a bilayer of H-MoSeTe (Se-Mo-Te from the bottom) with its upper layer shifted 7/12 of the cell's long diagonal from AbA AbA stacking, sites lettered from the bottom, anions in capitals, AbA BcB is at 1/3; r²SCAN+rVV10 (remark: not checked against measurements); total energy relative to the AbA BcB configuration: 15.40 meV per unit cell; vertical distance between the nearest atomic planes of adjacent layers: 3.483 Å; potential step ΔV (upper minus lower vacuum): 1461.9 mV
a bilayer of H-MoSTe (Te-Mo-S from the bottom) on MoSe2 in AbA AbA stacking, sites lettered from the bottom, anions in capitals, strained to a common lattice; rev-vdW-DF2 (remark: not checked against measurements; sensitive to the choice of valence shells); total energy relative to the AbA BcB configuration: 68.46 meV per unit cell; vertical distance between the nearest atomic planes of adjacent layers: 3.953 Å
bilayer of H-WSeTe (Te-W-Se from the bottom) on H-WSeTe (Se-W-Te from the bottom) in AbA AbA stacking, site order: bottom to top, uppercase = anion; r²SCAN+rVV10 (remark: not checked against measurements); total energy relative to the AbA BcB configuration: 68.08 meV per unit cell; vertical distance between the nearest atomic planes of adjacent layers: 4.281 Å